Computed values

[r2SCAN+U+rVV10] Mn(OH)Cl (P63mc): D_calc = 3.33 g/cm³, E_hull (compound itself excluded from the hull) = 6 meV per atom
[r2SCAN+rVV10] orthorhombic KAs2F7 (Imm2): D_calc = 3.44 g/cm³, E_hull (compound itself excluded from the hull) = 17 meV per atom, cohesive energy (E_coh) = 3.81 eV per atom
[r2SCAN meta-GGA] tetragonal cobalt gallium telluride (CoGa2Te4) (I-4): D_calc = 5.56 g/cm³, E_hull (compound itself excluded from the hull) = 18 meV per atom, cohesive energy (E_coh) = 3.09 eV per atom
[r2SCAN meta-GGA] hexagonal cesium magnesium chloride: D_calc = 3.07 g/cm³, E_hull (compound itself excluded from the hull) = -31 meV per atom, cohesive energy (E_coh) = 3.54 eV per atom [expt.: density 3.09 g/cm³ (hexagonal, CsNiCl3 type, single crystal, X-ray density)]
[r2SCAN+rVV10] orthorhombic cesium mercury telluride (Cs2Hg3Te4) (Ibam): D_calc = 6.64 g/cm³, E_hull (compound itself excluded from the hull) = -15 meV per atom, cohesive energy (E_coh) = 2.14 eV per atom
[r2SCAN meta-GGA] hexagonal vanadium monoxide (P63/mmc): D_calc = 5.26 g/cm³, cohesive energy (E_coh) = 5.64 eV per atom [expt.: VO (Fm-3m): cohesive energy 1195 kJ/mol (heats of formation); VO (rock-salt, Fm-3m): density 5.758 g/cm³ (287 K)]
[r2SCAN meta-GGA] monoclinic KAu3Sn2 intermetallic (C2/m): D_calc = 8.95 g/cm³, E_hull (compound itself excluded from the hull) = 18 meV per atom, cohesive energy (E_coh) = 3.20 eV per atom, N(EF) = 0.24 per eV per atom
[r2SCAN+D4] orthorhombic C2SbH7 (Pmn21): D_calc = 2.07 g/cm³, E_hull (compound itself excluded from the hull) = 186 meV per atom
[r2SCAN+D4] triclinic CN2S2Cl2 (P-1): D_calc = 2.08 g/cm³, E_hull (compound itself excluded from the hull) = 238 meV per atom
[r2SCAN meta-GGA] LiAlTe2 (P41212): D_calc = 3.83 g/cm³, E_hull (compound itself excluded from the hull) = 43 meV per atom, cohesive energy (E_coh) = 3.24 eV per atom
[r2SCAN meta-GGA] hexagonal Au3In2Bi intermetallic (P63mc): D_calc = 12.09 g/cm³, cohesive energy (E_coh) = 3.03 eV per atom, N(EF) = 0.43 per eV per atom
[r2SCAN meta-GGA] tetragonal copper zinc tungsten oxide (Cu2ZnWO5) (P4/n): D_calc = 6.72 g/cm³, E_hull (compound itself excluded from the hull) = 159 meV per atom, cohesive energy (E_coh) = 4.93 eV per atom
[r2SCAN meta-GGA] LiCa4B3N6 (Im-3m): D_calc = 2.65 g/cm³, E_hull (compound itself excluded from the hull) = -41 meV per atom, cohesive energy (E_coh) = 5.43 eV per atom [expt.: density 2.615 g/cm³ (cubic, X-ray density)]
[r2SCAN meta-GGA] Sc2Cl3 (C2/m): D_calc = 2.79 g/cm³, cohesive energy (E_coh) = 4.40 eV per atom
[r2SCAN+rVV10] cubic rubidium niobium telluride (Rb3NbTe4) (I-43m): D_calc = 4.29 g/cm³, E_hull (compound itself excluded from the hull) = 42 meV per atom, cohesive energy (E_coh) = 3.36 eV per atom
[r2SCAN meta-GGA] monoclinic AgAsS2 (Cc): D_calc = 4.80 g/cm³, cohesive energy (E_coh) = 3.06 eV per atom [expt.: AgAsS2 (smithite, C2/c): density 4.88 g/cm³ (directly measured on mineral)]
[r2SCAN+U] Cs2NiPdF6 (P4/mmm): D_calc = 5.76 g/cm³, E_hull (compound itself excluded from the hull) = 25 meV per atom
[r2SCAN+U] trigonal CoBaTeO6 (P312): D_calc = 5.38 g/cm³, E_hull (compound itself excluded from the hull) = 3 meV per atom
[r2SCAN+rVV10] orthorhombic cesium manganese copper arsenide (CsMnCu3As2) (Pnma): D_calc = 6.33 g/cm³, E_hull (compound itself excluded from the hull) = 36 meV per atom, cohesive energy (E_coh) = 3.55 eV per atom, N(EF) = 0.21 per eV per atom
[r2SCAN+rVV10] monoclinic UO2(OH)2·H2O (Cm): D_calc = 4.59 g/cm³, cohesive energy (E_coh) = 4.84 eV per atom [expt.: UO3(H2O)2 (schoepite, Pbca): density 4.83 g/cm³ (X-ray density from cell)]
[r2SCAN meta-GGA] rhombohedral lithium niobium oxide (Li7NbO6) (R3): D_calc = 3.08 g/cm³, E_hull (compound itself excluded from the hull) = 39 meV per atom, cohesive energy (E_coh) = 4.79 eV per atom
[r2SCAN meta-GGA] hexagonal sodium copper telluride (NaCu4Te4) (P-6m2): D_calc = 5.90 g/cm³, E_hull (compound itself excluded from the hull) = 26 meV per atom, cohesive energy (E_coh) = 3.10 eV per atom, N(EF) = 0.23 per eV per atom
[r2SCAN meta-GGA] LaSi2 (P42/mmc): D_calc = 4.97 g/cm³, E_hull (compound itself excluded from the hull) = 16 meV per atom, N(EF) = 0.49 per eV per atom [expt.: LaSi2 (tetragonal, ThSi2 type, I41/amd): density 5 g/cm³]
[r2SCAN meta-GGA] diaspore-type cobalt hydroxide fluoride: D_calc = 4.22 g/cm³, cohesive energy (E_coh) = 4.22 eV per atom